Simulation summary

RPBE run on Ir self-diffusion along the Σ5 (210)[001] symmetric tilt grain boundary in fcc Ir (remark: the same calculation in r2SCAN missed its lab check) finished: E_vf of Ir = 1.25 eV, Ir self-interstitial formation energy = 1.80 eV